Computed values

Formula  Functional  Surface energy σ [J/m2]  Clearing chemical potential [eV]  Average surface stress [N/m]  Phase-boundary distance [eV]  E_segr [eV]
germanium in silicon (001) strained by −1.5% and exposed to chlorine at Δμ = −0.08 eV  VASP (PBE)  0.415  -0.842  0.162  0.76  -0.0480